DFT results

| crystal | space group | functional | volume per atom [A^3/atom] |
|---|---|---|---|
| TiSnPt2Se8 (titanium tin platinum selenide) | Cm | rVV10 | 24.0 |